Crystal & Space group & Case & Theory & Remark & Result \\
\hline
MoBr$_4$(a) → MoBr$_3$(a) + Br(a) on Si-terminated t-MoSi$_2$(112) predosed to a coverage of 8.1 Cl atoms/nm² & - & slab cell with a surface area of 1.24 nm² & harmonic transition-state theory on rev-vdW-DF2 & this method missed its lab check on clean surfaces' barriers; the layer has a lower arrangement that the search missed; the saddle has no imaginary mode on a rigid slab; the surface itself rearranges; the layer rearranges into a higher form than its reference, and a lower one may exist; may include a further rebuilding of the surface; may be too fast, as any rise to the separated fragments isn't counted & log10 of the reaction probability per collision from the gas (300 °C, if the layer doesn't block it) -14.5 \\
otherwise H-passivated Si(001)-(2×1) surface & - & band of the bend of SiH bonded to three Si (2 modes per cell) at the reacting site after the step H2O(g) → OH* + H* (at the two atoms of one dimer (bare Si and bare Ge)), 2.4 nm² per periodic cell & rev-vdW-DF2 & the product may have lower forms & harmonic wavenumber (intensity-weighted mean) 594 cm-1 \\
Ge on Si's site near the interface of SiO2 on Si0.5Ge0.5(001) strained to Si & - & a-SiO$_2$ side, 3.0 Å from interface 1, site with 4 O nearest neighbors & TASK & one site in one model; shallow levels aren't counted & stable charge across the gap of Si0.5Ge0.5 0.00 e \\
alpha-Al$_2$O$_3$ & R$\bar{3}$c & substitutional Zn on the Al site neighboring substitutional Zr on the Al site, charge -1, spin 1/2, about C1 symmetry, nucleus: Al with 6 O at 1.85 to 2.01 Å, 3.52 Å from the atom with the most spin & r²SCAN on HSE06 geometries & the isotropic part lacks core polarization & isotropic ²⁷Al hyperfine coupling a 24.0 MHz; axial ²⁷Al hyperfine coupling b (A∥ = a + 2b) 1.35 MHz \\
amorphous indium gallium oxide (In:Ga = 2:1 in atomic ratio) with interstitial hydrogen & - & model 3 (180 atoms/cell), Fermi level at E$_C$, reservoir ½H$_2$ & HSE06 (relaxed in HSE06) & a learned potential made the glass; the activation energy is too high, to judge by measurements & lowest formation energy plus long-range migration barrier (charge +1) -0.03 eV \\
monoclinic HfO$_2$ & - & substitutional Si on the Hf site neighboring substitutional W on the Hf site, spin-1/2 center with charge +1 and roughly C1 symmetry & DD-PBE0 on HSE06 geometries & - & net spin on all the Hf atoms 0.04 electrons; net spin on all the O atoms 0.22 electrons; net spin on all the Si atoms 0.00 electrons; net spin on all the W atoms 0.75 electrons \\
amorphous indium scandium oxide (In:Sc = 5:1 in atomic ratio) with interstitial hydrogen & - & - & HISS & a learned potential made the glass; leaves out levels buried in the valence band & standard deviation over sites of the filled Kohn-Sham level of H (charge -1) 0.25 eV \\
adsorbate-free Ni(111) & - & C atom (in C2H5Zn; bonded to 2 H, C and Zn) of the adsorbed product of the step ZnEt2 → ZnEt* + Et*, coverage 1.20 × 10¹⁴ cm⁻² & RPBE ΔSCF on r²SCAN+rVV10 geometries & not checked against measurements; the product may have lower forms & core-level C 1s binding-energy shift (relative to C bonded to 2 H, C and Zn in gaseous ZnEt2, after adding the adsorbate-free surface's work function) -1.29 eV \\
bare W(110) & - & surface W atom (bonded to 10 W, and to P of the adsorbate; level with the adsorbate-free surface's top heavy atom; one of 3 alike) beside reacted PCl3 (split into P (on W) and 3 × Cl (on W)), coverage 0.88 per nm² & r²SCAN+rVV10 & other products may be lower & shortest bond length W-W 2.66 Å; longest bond length W-W 3.32 Å; bond length W-P (to the adsorbate) 2.39 Å \\
V_O near the orthorhombic HfO$_2$(100)/amorphous Al$_2$O$_3$ interface & - & 5.1 Å into the amorphous Al2O3 from interface 2, at a site bonded to 3 Al, Fermi level at the VBM of orthorhombic HfO2, against O2 molecules & HISS & one site in one model; not checked against measurements & formation energy (charge +1) 2.91 eV; formation energy (charge 0) 6.90 eV \\
decomposition of SiH$_2$Cl$_2$* to SiH$_2$Cl* + Cl* over Ni/Si-terminated NiSi(111) in the presence of coadsorbed CH$_2$CHCH$_2$ (1.7 nm⁻²) & - & slab cell with a surface area of 1.16 nm² & harmonic transition-state theory on RPBE//rev-vdW-DF2 & the saddle is mainly another motion than the bond's breaking; the reactant is unbound in this method, so this means little & log10 of the forward rate constant in s⁻¹ (200 °C) 7.6; log10 of the forward rate constant in s⁻¹ (300 °C) 8.2; log10 of the forward rate constant in s⁻¹ (400 °C) 8.7 \\
dissociation step *CCF → *CF + *C on the (100) facet of Ir & - & - & harmonic transition-state theory on optB88-vdW//rev-vdW-DF2 & the same calculation in rev-vdW-DF2 missed its lab check on barriers & log10 of the forward rate constant in s⁻¹ (200 °C) 2.3; log10 of the forward rate constant in s⁻¹ (300 °C) 4.2; log10 of the forward rate constant in s⁻¹ (400 °C) 5.5; log10 of the backward rate constant in s⁻¹ (300 °C, per site at unit coverages) -2.5 \\